We ran HSE06@PBE on ZrSi5N8 in I-4 (+1.6% uniaxial strain along [100], other dimensions held) and found that its calculated minimum direct band gap is 4.480 eV.
We ran HSE06 on GeSi₂ in P3m1 and found that its calculated minimum direct band gap is 1.169 eV.
We ran r²SCAN+D3(BJ)-ATM on Sc2O3 in Fdd2 and found that its calculated minimum direct band gap is 3.436 eV. In the lab, Sc2O3 (bixbyite, Ia-3) shows a band gap of 6.3 eV.
We ran HSEsol on lead titanate in Pm-3m (at p = 5 GPa) and found that its calculated minimum direct band gap is 2.617 eV.
When Ge₅Si₇ in P3m1 (uniaxial [1-100] strain of +1%) is calculated with HSE06, the calculated minimum direct band gap is 0.997 eV.
When CuPt-ordered InGaP₂ in R3m ((10-10) in-plane biaxial strain of -3.6%, no out-of-plane cell relaxation) is calculated with PBE+D3, the calculated minimum direct band gap is 0.690 eV. In the lab, unstrained InGaP2 (R3m) shows a band gap of 1.8 eV (spontaneously ordered sample, approximate value).
When CsRbCd₂F₆ in Fm-3m (uniaxial [111] strain of +1%) is calculated with PW91, the calculated minimum direct band gap is 3.259 eV.
We ran r2SCAN on Ti₂CO₂ in I-4m2 (using the Ge₂CO₂ cell parameters) and found that its calculated minimum direct band gap is 1.502 eV.
When NbVO5 in Cm (-3.6% biaxial strain in the (001) plane, other dimensions held) is calculated with r2SCAN, the calculated minimum direct band gap is 2.365 eV.
We ran HSE06 on a 2D form of tin disulfide and found that its calculated minimum direct band gap is 2.688 eV.
When Tl₂SrPbI₆ in C2/m (-4.5% (001) biaxial strain) is calculated with mBJ, the calculated minimum direct band gap is 3.148 eV.
We ran PBEsol on a sheet of HfZrS2Se2 (-1% biaxial strain in its plane) and found that its calculated minimum direct band gap is 0.500 eV.
When In2Al3As5 in R3m is calculated with PBE+D3(BJ), the calculated minimum direct band gap is 0.717 eV.
When a sheet of InTe (on the lattice of InSe) is calculated with PBEsol+D3(BJ), the calculated minimum direct band gap is 1.797 eV.
We ran HSE06 on YbMg₂SbBi in P3m1 (uniaxial [0001] strain of -2.25%) (remark: 4f levels left out) and found that its calculated minimum direct band gap is 1.343 eV.
We ran vdW-DF2 on RbKCd2F6 in Fm-3m (on the lattice of RbKZn2F6) and found that its calculated minimum direct band gap is 3.356 eV.